- am-InGaZnO4, Zn atom (bonded to 4 O; 3.96 Å from the defect) at an O vacancy (charge 0; the missing O was bonded to 1 In, 1 Ga and 1 Zn; nearest metals Ga at 1.7 Å, Zn at 1.8 Å, In at 2.4 Å, Zn at 3.2 Å and In at 3.4 Å): HSE06 on r²SCAN geometries (remark: such values missed their lab check; a learned potential made the glass) ⁶⁷Zn quadrupolar coupling constant C_Q -23.4 MHz
- amorphous oxide with a metal composition of In:Ga:Zn = 1:1:2, Zn atom (bonded to 4 O; 3.75 Å from the defect) at interstitial H (charge -1; as a hydroxyl; nearest metals Zn at 2.5 Å, Zn at 2.6 Å, Ga at 2.9 Å, In at 3.4 Å and Ga at 3.5 Å): LAK on r²SCAN geometries (remark: such values missed their lab check; a learned potential made the glass; metals trap two of the electrons, and in HSE06 such forms are almost never as stable as charge +1) ⁶⁷Zn quadrupolar coupling constant C_Q 15.3 MHz